Computed values

InGaS2 (R3m), on the lattice of InGaSe2 by PBE+D3(BJ) => elastic modulus C33 6.29 GPa, elastic modulus C44 5.57 GPa